{"formula": "MgAu2In2", "sg": "Pmmn", "xc": "r²SCAN", "(ρλ)_max (worst transport axis) [×10⁻¹⁶ Ω m²]": 22.4}
{"formula": "CsNpF5", "sg": "C2/c", "xc": "r2SCAN+U", "net magnetization [μ_B/atom]": 0.0}
{"formula": "monoclinic FrAsSe3", "sg": "P2_1", "xc": "r2SCAN+rVV10", "electron eff. mass (20° off the (100) normal) [m_0]": 0.56, "me*[010] [m_0]": 0.76, "electron m* at 20° relative to the c axis [m_0]": 1.5}
{"formula": "monoclinic AcCeNa2Se4", "sg": "P2/m", "xc": "r2SCAN+rVV10", "electric field gradient Vzz at Ac [×10²¹ V/m²]": 9.29, "quadrupole asymmetry parameter for actinium": 0.42}
{"formula": "tetragonal CuPd5As", "sg": "P4/mmm", "xc": "r²SCAN", "ωp [eV]": 5.25, "Fermi velocity vF (rms) [×10⁵ m/s]": 6.32, "resistivity–mean free path product (ρλ) [×10⁻¹⁶ Ω m²]": 11.8, "ħω_p,min [eV]": 5.02, "ωp,max [eV]": 5.69, "electrical resistivity times electron mean free path (ρ·λ) for transport along the best axis [×10⁻¹⁶ Ω m²]": 9.77}
{"formula": "tetragonal Mg3S2O10H2", "sg": "P4_32_12", "xc": "r2SCAN shifted to the HSE06 gap", "direct absorption onset at α = 1 μm⁻¹ [eV]": 8.58, "computed optical absorption onset relative to Eg [eV]": 0.81, "direct absorption onset at α = 10 μm⁻¹ [eV]": 9.67, "direct absorption coefficient at 589 nm [per μm]": 0.00, "η_max of an ideal 0.5 μm thick solar cell (direct transitions only) [%]": 0.0}
{"formula": "monoclinic Zn2Pd2Mg7", "sg": "C2/m", "xc": "r²SCAN", "distance between the nearest magnesium and palladium atoms [angstrom]": 2.66, "distance between the nearest palladium and zinc atoms [angstrom]": 2.73}
{"formula": "rhombohedral Ni4YAs2", "sg": "R-3m", "xc": "r²SCAN", "(ρλ)_max (worst transport axis) [×10⁻¹⁶ Ω m²]": 56.8}
{"formula": "cubic GaSrF6", "sg": "Fm-3m", "xc": "r²SCAN", "N_4d(EF) of Sr in states/(eV·Sr atom)": 0.028, "N_4s(EF) of Ga in states/(eV·Ga atom)": 0.00, "N_4p(EF) of Ga in states/(eV·Ga atom)": 0.004, "N_2p(EF) of F in states/(eV·F atom)": 1.78}
{"formula": "monoclinic Mg2AgKCl6", "sg": "C2/c", "xc": "r2SCAN+rVV10", "distance between the nearest magnesium and chlorine atoms [angstrom]": 2.32, "distance between the nearest silver and chlorine atoms [angstrom]": 2.47, "distance between the nearest potassium and chlorine atoms [angstrom]": 3.02}
{"formula": "monoclinic ScPb2SbO6", "sg": "C2/c", "xc": "r²SCAN", "computed E_gap [eV]": 3.2}
{"formula": "orthorhombic Ir2PdS4", "sg": "Pnma", "xc": "r²SCAN", "band gap pressure coefficient [meV/GPa]": 0.6, "computed dE_g/d ln V [eV]": -0.09, "computed volume deformation potential of the minimum direct band gap [eV]": -0.10, "bulk modulus under hydrostatic loading [GPa]": 135}